Simulation summary

At the MS-PBEl level, hexagonal Ga₄SrBa₃Si₄ [P6̄m2] (-0.75% uniaxial deformation along [0001]) shows a volume per atom of 26.2 Å³/atom. At the HISS level, orthorhombic HgPb₃SeTe₃ [Amm2] shows a volume per atom of 33.5 Å³/atom. According to OFR2, trigonal Mo₂W₂NbC₅ [P3m1] has a volume per atom of 10.6 Å³/atom. At the hybrid DFT (HSE06) level, orthorhombic NiIr₂La₂ [Immm] (+4.5% (001) biaxial strain) shows a volume per atom of 22.0 Å³/atom.